Simulation summary

compound  system  method  remark  thermodynamic threshold energy at 0 K [eV]
gas-phase dissociative electron attachment e⁻ + NbCl4(NEtMe) → NbCl3(NEtMe) + Cl⁻  -  B2GP-PLYP-D3(BJ)//ωB97X-D3(BJ)  not checked against measurements  -0.33
gas-phase dissociative ionization e⁻ + Fe(acac)3 → Fe(acac)2 + acac⁺ (rearranged) + 2 e⁻  acac: acetylacetonato  r2SCAN-D4//ωB97X-D3(BJ)  not checked against measurements  10.88
gas-phase dissociative ionization e⁻ + Ti(NMe2)3(SMe) → Ti(NMe2)3⁺ + SMe + 2 e⁻  -  ωB97M-V//ωB97X-D3(BJ)  not checked against measurements  8.99
gas-phase ion-pair formation e⁻ + ZnCl2(OMe2) → ZnCl(OMe2)⁺ + Cl⁻ + e⁻  -  CCSD(T)//ωB97X-D3(BJ)  not checked against measurements  7.39
the gas-phase dissociative electron attachment e⁻ + PMe2(OtBu) → PMe(OtBu)⁻ + CH3  -  CCSD(T)//ωB97X-D3(BJ)  not checked against measurements  2.48
fragmentation of gaseous MoF$_{5}$(NiPr$_{2}$) into MoF$_{5}$ and NiPr$_{2}$⁻ upon electron capture  -  r2SCAN-D4//ωB97X-D3(BJ)  not checked against measurements  1.53
gas-phase dissociative ionization e⁻ + AsCl2(SMe) → AsCl2 + SMe⁺ (rearranged) + 2 e⁻  -  B2GP-PLYP-D3(BJ)//ωB97X-D3(BJ)  not checked against measurements  10.39
gas-phase dissociative ionization e⁻ + PH(NEtMe)2 → PH(NEtMe) + NEtMe⁺ (rearranged) + 2 e⁻  -  PBE0-D3(BJ)//ωB97X-D3(BJ)  not checked against measurements  7.97
gas-phase dissociative electron attachment e⁻ + VEt4 → VEt3 + C2H5⁻  -  r2SCAN-D4//ωB97X-D3(BJ)  not checked against measurements  2.41
the gas-phase dissociative electron attachment e⁻ + Se(NHMe)(NEtMe) → Se(NHMe) + NEtMe⁻  -  PBE0-D3(BJ)//ωB97X-D3(BJ)  not checked against measurements  1.25
gas-phase ion-pair production with cation rearrangement (e⁻ + TeH(NiPr$_{2}$) → TeH⁻ + NiPr$_{2}$⁺ + e⁻)  -  B2GP-PLYP-D3(BJ)//ωB97X-D3(BJ)  not checked against measurements  4.29
gas-phase dissociative ionization e⁻ + ScCp2(SiH3) → ScCp2⁺ + SiH3 + 2 e⁻  -  B2GP-PLYP-D3(BJ)//ωB97X-D3(BJ)  not checked against measurements  7.65
electron-impact ion-pair formation from gas-phase Co(CO)(NO)(N2) producing Co(NO)(N2)⁻ and CO⁺  -  CCSD(T)//ωB97X-D3(BJ)  not checked against measurements; some of this molecule's thresholds have a large triples correction  14.34
gas-phase ion-pair formation e⁻ + Te(tBu)Cl → TeCl⁻ + tBu⁺ + e⁻  -  PBE0-D3(BJ)//ωB97X-D3(BJ)  not checked against measurements  6.47
gas-phase dissociative electron attachment e⁻ + BMe2(CH2Ph) → BMe2 + CH2Ph⁻  -  CCSD(T)//ωB97X-D3(BJ)  not checked against measurements  3.03
gas-phase dissociative electron attachment e⁻ + NbCl5(SMe2) → NbCl4(SMe2)⁻ + Cl  -  PBE0-D3(BJ)//ωB97X-D3(BJ)  not checked against measurements  0.55
gas-phase reaction e + MgH(NiPr$_{2}$) → Mg(NiPr$_{2}$)⁺ + H + 2e with rearrangement of the fragment ion  -  B2GP-PLYP-D3(BJ)//ωB97X-D3(BJ)  not checked against measurements  9.37
gas-phase dissociative electron attachment e⁻ + TeMePh → TePh⁻ + CH3  -  CCSD(T)//ωB97X-D3(BJ)  not checked against measurements  0.05
gas-phase dissociative ionization e⁻ + IrCp(vtms) → Ir(vtms) + Cp⁺ + 2 e⁻  vtms: vinyltrimethylsilane  PBE0-D3(BJ)//ωB97X-D3(BJ)  not checked against measurements  12.52
gas-phase dissociative ionization e⁻ + PdMe2(PMe3) → PdMe(PMe3)⁺ + CH3 + 2 e⁻  -  ωB97M-V//ωB97X-D3(BJ)  not checked against measurements  7.77
the gas-phase dissociative electron attachment e⁻ + YCl3(py) → YCl2(py) + Cl⁻  py: pyridine  B2GP-PLYP-D3(BJ)//ωB97X-D3(BJ)  not checked against measurements  1.78
the gas-phase dissociative electron attachment e⁻ + SeH(OSiMe3) → SeH⁻ + OSiMe3  -  r2SCAN-D4//ωB97X-D3(BJ)  not checked against measurements  0.39
gas-phase ion-pair formation e⁻ + MnEt(CO)5 → Mn(CO)5⁻ + C2H5⁺ + e⁻  -  PBE0-D3(BJ)//ωB97X-D3(BJ)  not checked against measurements; the double hybrid and the other functionals disagree  7.26
gas-phase dissociative ionization e⁻ + S(OEt)2 → S(OEt) + OEt⁺ (rearranged) + 2 e⁻  -  CCSD(T)//ωB97X-D3(BJ)  not checked against measurements  9.07
the gas-phase dissociative electron attachment e⁻ + MoCp(OMe) → MoCp + OCH3⁻  -  CCSD(T)//ωB97X-D3(BJ)  not checked against measurements  3.55
the gas-phase dissociative ionization e⁻ + WF5(NiPr2) → WF5⁺ + NiPr2 + 2 e⁻  -  ωB97M-V//ωB97X-D3(BJ)  not checked against measurements  12.08
gas-phase ion-pair formation e⁻ + SeMePh → SeMe⁻ + Ph⁺ + e⁻  -  r2SCAN-D4//ωB97X-D3(BJ)  not checked against measurements  9.56
gas-phase ion-pair formation e⁻ + MgCp(tBu) → MgCp⁻ + tBu⁺ + e⁻  -  r2SCAN-D4//ωB97X-D3(BJ)  not checked against measurements  7.79
gas-phase dissociative electron attachment e⁻ + PdCpH → PdH + Cp⁻  -  CCSD(T)//ωB97X-D3(BJ)  not checked against measurements  0.42
gas-phase dissociative ionization e⁻ + SeMe(NiPr2) → Se(NiPr2) + CH3⁺ + 2 e⁻  -  r2SCAN-D4//ωB97X-D3(BJ)  not checked against measurements  12.01
gas-phase dissociative ionization e⁻ + Zr(tBu)(OMe)3 → Zr(tBu)(OMe)2 + OCH3⁺ (rearranged) + 2 e⁻  -  B2GP-PLYP-D3(BJ)//ωB97X-D3(BJ)  not checked against measurements  12.35
the gas-phase dissociative ionization e⁻ + Ru(CO)3(NCMe) → Ru(CO)2(NCMe)⁺ (rearranged) + CO + 2 e⁻  NCMe: acetonitrile  PBE0-D3(BJ)//ωB97X-D3(BJ)  not checked against measurements  8.13